Calculated properties

Crystal; Case; Functional; Remark; Result
N2H4 on an initially clean (110) surface of GaAs; associative (non-dissociative) adsorption at 0.74 nm⁻²; r2SCAN+rVV10; -; "shortest N-Ga bond length between adsorbate and surface 2.10 angstrom; largest-magnitude change in N-H bond length on adsorption (signed) 0.014 angstrom; largest N-N bond length change, adsorbed minus free molecule 0.005 angstrom"
atomic N adsorbed on the clean GaP(110) surface; coverage of 0.80 nm⁻²; r2SCAN+rVV10; a bond of the surface opens; "shortest N-Ga bond length between adsorbate and surface 1.89 angstrom; shortest N-P bond length between adsorbate and surface 1.67 angstrom"